Calculated properties

rev-vdW-DF2 predicts that cubic PdSe$_{2}$ has a ΔE$_{f}$ of -0.3 eV per atom.
PW91 predicts that W2N [I41/amd] (remark: doubtful: it includes the strain energy of another functional's geometry) has a ΔE$_{f}$ of -0.2 eV per atom. Experiment gives W2N (Fm-3m) a formation enthalpy of -17 kcal/mol (298 K).
DFT (PBEsol) predicts that Zn4SSe3 [Cc] (remark: doubtful: it relaxed to a cell whose proportions differ from the given one's by over 8%) has a ΔE$_{f}$ of -0.7 eV per atom.
DFT (PBE) predicts that AgInCl2 [R-3m, no. 166] (remark: doubtful: it includes the strain energy of another functional's geometry) has a ΔE$_{f}$ of -0.6 eV per atom.
DFT (PBE) gives a two-dimensional crystal of WSeTe a ΔE$_{f}$ of -0.3 eV per atom.
DFT (PBE) predicts that orthorhombic ordered Ta$_{0.5}$Nb$_{0.5}$N [#44] has a ΔE$_{f}$ of -1.2 eV per atom.
SCAN gives TaNbW2Se8 [Pmm2] (remark: doubtful: it includes the strain energy of another functional's geometry) a ΔE$_{f}$ of -0.7 eV per atom.
PBE+U gives orthorhombic NaNiZrF$_{7}$ [#63] a ΔE$_{f}$ of -3.3 eV per atom.